Calculated properties

[HSE] hexagonal La2O3 (space group P-3m1): formation energy = -3.59 eV/atom; vs observed: formation enthalpy = -428.7 kcal/mol (hexagonal, 298.15 K)
[r²SCAN] Ca2RhNi3Sb4 (space group P-4m2): lattice parameter a = 4.447 Å, unit-cell parameter c = 10.16 Å